Simulation summary

crystal & symmetry & system & functional & remark & result \\
\hline
formation of RhH(NH₂)₂(CO)₃ from RhH(CO)₃ and N₂H₄ by gas-phase oxidative addition & - & - & transition-state theory with Eckart tunneling on ωB97M-V//ωB97X-D3(BJ) & this method missed its lab check on rates; spin-contaminated; may be far slower at low pressure & log10 of the high-pressure-limit rate constant (cm³ molecule⁻¹ s⁻¹) at 100 °C -44.1; log10 of the high-pressure-limit rate constant (cm³ molecule⁻¹ s⁻¹) at 200 °C -37.5; log10 of the high-pressure-limit rate constant (cm³ molecule⁻¹ s⁻¹) at 300 °C -33.1; log10 of the high-pressure-limit rate constant (cm³ molecule⁻¹ s⁻¹) at 400 °C -30.0 \\
magnesium and molybdenum co-doped GaN, hexagonal BN-like polymorph with planarity enforced, 25% and 8.33% of cation sites respectively & - & zero pressure, one Ga₃₂Mg₁₂Mo₄N₄₈ SQS & DFT-LDA & not checked against measurements; an electronic state is unsure & unit-cell edge length a 3.372 angstrom; c-axis lattice constant 4.526 angstrom \\
Pt2 Si1 & I4/mmm, No. 139 & free-standing (001) slab, 1.89 nm thick,, 13 atomic layers, symmetric Si termination & PBEsol on rescaled r2SCAN geometries & this method missed its lab check on elements' work functions & WF 4.86 eV \\
H-capped Si(110) (one H per first-layer Si) functionalized with 0.8 F per nm² by displacement of H & - & recoil ejection of F from the surface, F knocked outward at 0° to the surface normal, no atom higher, 1 F-Si bond to the substrate, 1.25 nm² supercell at 0 K & r2SCAN meta-GGA & Bader's method divides the host's own bonds unreliably & average net atomic charge (Bader) per Si atom bonded to it before the recoil is applied 0.87 e \\
amorphous Ga-Zn oxide (Ga:Zn = 1:5) & - & Zn atom (with a share of the trapped electrons; neighbours O at 1.92, 2.06 and 2.15 Å; nearest metal Zn at 2.45 Å; 2.76 Å from the defect) at interstitial H (charge -1; as a hydroxyl; nearest metals Zn at 2.5 Å, Zn at 2.6 Å, Zn at 2.7 Å, Zn at 2.8 Å and Zn at 2.9 Å) & LAK ΔSCF on r2SCAN geometries & not checked against measurements; a learned potential made the glass; metals trap two of the electrons, and in HSE06 such forms are almost never as stable as charge +1; includes a lasting rearrangement of the glass; without the cell's charged background, about 0.2 eV higher per unit of positive charge & ΔBE(Zn 2p) relative to the Zn mean in the defect-free film 0.21 eV \\
the reaction AlH(CH3)2Cl* + RuCl(CO)3* → Ru(CH3)Cl(CO)3* + AlH(CH3)Cl* on Al/Ru-terminated RuAl(110) & - & - & optB88-vdW//rev-vdW-DF2 & this method puts whole depositions too far uphill & ΔEr (each adsorbed species calculated separately) -0.70 eV \\
near-interface V_Si at the polar faces of 4H-SiC under nitrided SiO₂ & - & 3.2 Å into the 4H-SiC from interface 1, the Si face, (0001), of 4H-SiC against nitrided SiO2, at a site bonded to 4 C & r2SCAN meta-GGA & one site in one model; one charge is only metastable; the same calculation in HSE06 missed its lab check & ε(-3/-4) − E_VBM, 4H-SiC 2.88 eV \\
Cu3Au & Pm-3m & cleavage on the (100) plane, L12 structure, cut between atomic planes 1.87 Å apart, with Cu outermost on one side and Cu and Au on the other & r2SCAN meta-GGA & not checked against measurements & relaxed cleavage energy (sum over both faces, 1×1 cell) 3.06 J/m^2; unrelaxed work of separation (both surfaces combined) 3.11 J/m^2; critical cleavage stress σc for rigid separation 21.1 GPa; opening displacement at peak traction 0.56 angstrom; unrelaxed work of separation per bond broken 0.34 eV \\
aqueous-phase hydrolysis of the Ge-O linkage by H₃O⁺ in the GeH(SiH₃)₂-OH cluster representing SiGe & - & 3 added explicit waters, c(etchant) = 1 mol/L, along the associative path & B3LYP-D4/C-PCM & this method missed its lab check & free energy difference at 25 °C between the two points that fix the ωB97M-V barrier (upper minus lower) 24.0 kJ/mol \\
diffusion of the pair of substitutional Ti and a vacancy on Ni sites along the Σ7 (321)[-111] symmetric tilt grain boundary in CsCl-type NiAl & - & - & DFT (PBEsol) & not checked against measurements & [1̄11] migration barrier 2.57 eV; [14̄5] migration barrier 2.93 eV; lowest-direction migration energy relative to bulk -0.17 eV; migration barrier in the easiest direction minus the bulk's, plus the segregation energy -1.28 eV \\
the reaction Ru(CH2CHCHCH2)(PhEt)* → Ru(CH2CHCHCH2)* + PhEt* on Ru(0001) precovered with 7.5 O per nm² & - & 1.59 nm² cell, PhEt: ethylbenzene & harmonic transition-state theory on optB88-vdW//rev-vdW-DF2 & the same calculation in rev-vdW-DF2 missed its lab check on clean surfaces' barriers; an adsorbate's ring lies on the surface, and has nearly left its metal; an adsorbed state may be short-lived; the saddle is mainly another motion than the bond's breaking; may be too fast, as any rise to the separated fragments isn't counted & log10 of the forward rate constant in s⁻¹ at 200 °C 12.5; log10 of the forward rate constant in s⁻¹ at 300 °C 12.6; log10 of the forward rate constant in s⁻¹ at 400 °C 12.7 \\
amorphous HfO₂/amorphous InGaZn₄O₇ heterostructure & - & Hf atom (bonded to 6 O at 1.91 to 2.41 Å; 4.2 Å from the defect's centre; 4.1 Å into the amorphous HfO2 from the interface) at an O vacancy with added H (charge +3; 5.1 Å into the amorphous HfO2 from the interface) in a stack & HSE06 hybrid DFT & one small model of the interface; includes a wider rearrangement of the stack; atoms move off their sites; the passivant doesn't stay bonded at the defect; the defect has rebonded away from its first site & q_IAO(Hf) in the ground state 1.54 e \\
amorphous oxide with a metal composition of In:Ga:Zn = 2:1:1 & - & Zn atom (bonded to 4 O; 3.10 Å from the defect) at an O vacancy with one H 2.2 Å away (charge -1; as H on metal; the missing O was bonded to 1 In and 2 Ga; the metals nearest to the vacant site are Ga at 1.0 Å, Ga at 1.8 Å, In at 2.7 Å, In at 3.0 Å and Zn at 3.4 Å) & LAK on r2SCAN geometries & such values missed their lab check; a learned potential made the glass; metals trap two of the electrons, and in HSE06 such forms are almost never as stable as charge +1 & ⁶⁷Zn NQCC (C_Q) 37.3 MHz \\
Al1 Ir1 & Pm3̄m, No. 221 & I diffusing interstitially & PBEsol on rescaled r2SCAN geometries & not checked against measurements; the real crystal is probably full of vacancies, unlike this ideal one; the small cell strains the interstitial, raising its energy; the small cell strains the saddle, raising its energy & migration energy for three-dimensional diffusion excluding zero-point energy 1.19 eV; Em for 3D diffusion (incl. r2SCAN ZPE) 1.18 eV \\
amorphous form of Ga₂O₃ & - & O atom (of a hydroxyl; neighbours Ga at 1.85 Å (which has 4 O), Ga at 1.93 Å (5 O); H at 1.021 Å; 1.02 Å from the defect) at interstitial H (charge +1; as a hydroxyl; nearest metals Ga at 2.3 Å, Ga at 2.3 Å, Ga at 2.5 Å, Ga at 2.5 Å and Ga at 3.1 Å), broadening of 1 eV, energy axis shifted so the ZnO peak matches experiment & r2SCAN with half a core hole & not checked against measurements; a learned potential made the glass & O K-edge XANES peak height (absolute cross section, peak 1 of 3) 0.70 Mb; O K-edge XAS intensity at the top of peak 2 of 3 (as a cross section) 0.95 Mb; peak absorption cross section σ_peak at the oxygen K edge (3rd peak out of 3) 1.42 Mb \\
Si2 Ta1 & P6₂22, No. 180 & free-standing (0001) slab, 1.75 nm thick,, number of atomic layers N = 8 & r2SCAN meta-GGA & this method missed its lab check on elements' work functions & WF 4.20 eV \\
amorphous InZnO_x (In/Zn = 1/1) & - & In atom (bonded to 5 O; to 6 O without the defect; 2.60 Å from the defect) at an O vacancy (charge +2; the missing O was bonded to 4 In; nearest metals In at 2.6 Å, In at 2.7 Å, In at 2.7 Å, In at 2.8 Å and Zn at 3.4 Å) & HSE06 on r2SCAN geometries & such values missed their lab check, which had only other elements; a learned potential made the glass; includes a lasting rearrangement of the glass & ¹¹⁵In quadrupole coupling C_Q (eQV_zz/h) -335 MHz \\
HfO₂ (amorphous, bare surface) & - & surface O atom (bonded to H and 2 Hf; 0.5 Å below the adsorbate-free surface's top heavy atom) beside reacted HBr (split into Br (on Hf) and H (on O)), surface concentration Γ = 0.84 nm⁻² & PBEsol ΔSCF on r2SCAN+rVV10 geometries & its lab check passed, but had no case like this; one small patch, and a learned potential made the glass; other products may be lower & O 1s binding energy (referenced to the vacuum level of the adsorbate-free surface, calibrated to one measured line) 537.20 eV; XPS chemical shift of O 1s from the substrate component 1.43 eV \\
amorphous oxide with a metal composition of In:Ga:Zn = 1:1:4 & - & O atom (of a hydroxyl; neighbours Zn at 1.97 Å (which has 4 O), Zn at 2.08 Å (5 O), Zn at 2.21 Å (5 O); H at 0.976 Å; 0.98 Å from the defect) at interstitial H (charge +1; as a hydroxyl; nearest metals Zn at 2.4 Å, Zn at 2.5 Å, Zn at 2.5 Å, Zn at 2.7 Å and In at 3.2 Å), broadening of 1 eV, energy axis shifted so the ZnO peak matches experiment & LAK with a full core hole on r2SCAN geometries & such values missed their lab check; a learned potential made the glass & rising-edge energy at 0.25 Mb in the O K-edge absorption spectrum 533.53 eV; O K-edge absorption centroid position in the 528–548 eV window 539.06 eV; X-ray absorption peak energy Ep (O K edge, 1st of 2 peaks) 536.4 eV; position of the 2nd of 2 oxygen K-edge absorption peaks 540.3 eV \\
[Ce(SO₄)(H₂O)₇]²⁺(aq) + H₂O(aq) ⇌ [Ce(SO₄)(OH)(H₂O)₇]⁺(aq) + H⁺(aq) & - & ligand, in any protonation state: sulfate & PBE0-D3(BJ)/SMD//B3LYP-D4 with 12 explicit outer waters & the same calculation in ωB97M-V/SMD missed its lab check; the method's mean absolute error on like measurements is 2.2 log units & pKa value at 25 °C 0.3 \\
dissociation of adsorbed Si₂H₆ into 2 adsorbed SiH₃ on Mo(110) at a Cp precoverage of 2.3 nm⁻² & - & in-plane cell area 1.75 nm² & optB88-vdW//rev-vdW-DF2 & not checked against measurements; an adsorbed state may be short-lived; it may split as it lands & ΔEr (each adsorbed species calculated separately) -3.83 eV \\
yttrium aluminum garnet (Y₃Al₅O₁₂) & - & substitutional As impurity at the Y site & DD-RSH-CAM & a further charge may be stable & lowest stable defect charge state -2 e \\
diffusion of the Co vacancy along the Σ5 (310)[001] symmetric tilt grain boundary in fluorite CoSi2 & - & - & RPBE & not checked against measurements & [001] migration barrier 2.14 eV; lowest-direction migration energy relative to bulk -0.17 eV; migration barrier in the easiest direction minus the bulk's, plus the segregation energy -1.24 eV \\
reaction Rh(MeCp)(chd)* → Rh(chd)* + (MeCp)* on Rh(211) precovered with 7.9 O per nm² & - & 1.78 nm² cell, chd: 1,3-cyclohexadiene & harmonic transition-state theory on r2SCAN+rVV10//rev-vdW-DF2 & the same calculation in rev-vdW-DF2 missed its lab check on clean surfaces' barriers; the layer rearranges into a higher form than its reference, and a lower one may exist; an adsorbate's ring lies on the surface, and has nearly left its metal; the slab's lower magnetic state isn't used; may be too fast, as any rise to the separated fragments isn't counted & log10 of the forward rate constant in s⁻¹ at 200 °C 10.9; log10 of the forward rate constant in s⁻¹ at 300 °C 11.3; log10 of the forward rate constant in s⁻¹ at 400 °C 11.6 \\